Simulation summary

bare Mo(110) surface, bis(acetylacetonato)dioxomolybdenum adsorbed on a full inhibitor layer of bis(dimethylamino)dimethylsilane (bound by SiMe2(NMe2)2 → SiC6H17N2* + ½ H2; 2.0 per nm²), less one molecule per cell,, simulation cell cross-section 1.54 nm² by optB88-vdW//r²SCAN+rVV10 (remark: not checked against measurements) => molecular adsorption energy (negative if bound) -5.42 eV
OH- and NH-terminated β-Si3N4(0001) (6.0 OH/nm², 6.0 NH/nm²), MoO2Br2 adsorbed, simulation cell cross-section 1.50 nm² by optB88-vdW//r²SCAN+rVV10 (remark: not checked against measurements; the slab has a lower form) => molecular adsorption energy (negative if bound) -0.83 eV
OH-terminated amorphous SiO2 (4.1 OH nm⁻²), MoF6 adsorbed on a full inhibitor layer of acetylacetone (enol) (bound by Hacac → C5H7O2* + H*; 0.7 per nm²), simulation cell cross-section 1.45 nm² by r²SCAN+rVV10 (remark: not checked against measurements; one patch of a glass that a learned potential made; the slab has a lower form) => molecular adsorption energy (negative if bound) -0.73 eV
bare Ru(0001) surface, bis(2,4-dimethylpentadienyl)ruthenium adsorbed, simulation cell cross-section 1.01 nm² by r²SCAN+rVV10 (remark: crowded by its periodic images; the adsorbed molecule has a nearly broken bond) => molecular adsorption energy (negative if bound) -3.71 eV
OH-terminated amorphous HfO2 (6.7 OH nm⁻²), methoxo(methyl)bis(methylcyclopentadienyl)hafnium adsorbed on a full inhibitor layer of butanethiol (bound by BuSH + OH* → C4H9S* + H2O; 3.3 per nm²), simulation cell cross-section 1.19 nm² by optB88-vdW//r²SCAN+rVV10 (remark: not checked against measurements; one patch of a glass that a learned potential made) => molecular adsorption energy (negative if bound) -1.32 eV
clean (100) surface of TiN, WCl5 adsorbed on a full inhibitor layer of butanethiol (bound by BuSH → C4H9S* + ½ H2; 5.6 per nm²), simulation cell cross-section 1.78 nm² by optB88-vdW//r²SCAN+rVV10 (remark: not checked against measurements; the reference layer relaxed to a lower form) => molecular adsorption energy (negative if bound) -0.74 eV
bare Cu(111) surface, 1,3-dimethylimidazol-2-ylidene adsorbed, simulation cell cross-section 0.88 nm² by RPBE//r²SCAN+rVV10 (remark: not checked against measurements) => molecular adsorption energy (negative if bound) -0.36 eV
bare W(110) surface, butylsilane adsorbed, simulation cell cross-section 1.13 nm² by RPBE//r²SCAN+rVV10 (remark: not checked against measurements) => molecular adsorption energy (negative if bound) -1.89 eV
bare Co(0001), trimethylaluminium adsorbed, 0.84 nm² cell by RPBE//r²SCAN+rVV10 (remark: not checked against measurements; a lower, reacted state exists; the adsorbed molecule has a nearly broken bond) => molecular adsorption energy (negative if bound) -0.06 eV
OH-terminated amorphous Al2O3 (7.2 OH nm⁻²), SiH2Cl2 adsorbed, simulation cell cross-section 1.11 nm² by optB88-vdW//r²SCAN+rVV10 (remark: not checked against measurements; includes a surface proton's move; one patch of a glass that a learned potential made; the slab has a lower form) => molecular adsorption energy (negative if bound) -1.08 eV
OH-terminated wz-CoO(0001), 5.7 bridge-bonded OH per nm², a model for cobalt's native oxide, bis(ethylcyclopentadienyl)ruthenium adsorbed on a full inhibitor layer of acetic acid (bound by AcOH + OH* → C2H3O2* + H2O; 5.7 per nm²), less one molecule per cell,, simulation cell cross-section 1.40 nm² by rev-vdW-DF2//r²SCAN+rVV10 (remark: not checked against measurements; this method nearly closes the oxide's gap) => molecular adsorption energy (negative if bound) -0.65 eV
amorphous MoO3 with 4.1 OH per nm² (a model of molybdenum's native oxide), H2 adsorbed on a full inhibitor layer of (dimethylamino)trimethylsilane (bound by SiMe3(NMe2) + H* → SiC3H9* + C2H7N; 2.7 per nm²), 1.46 nm² cell by HSE06-D3(BJ)//r²SCAN+rVV10 (remark: r2SCAN+rVV10 missed its lab check on layers' densities and losses; one patch of a glass that a learned potential made) => molecular adsorption energy (negative if bound) 0.00 eV